DFT results

HfGe3Si2N8 (#6) by PBE -> mean distance from Ge to its 4 nearest neighbours 1.862 Å